Simulation summary

Ge3 La5 in P63/mcm by PBE+D3 → La spin moment 0.00 Bohr magnetons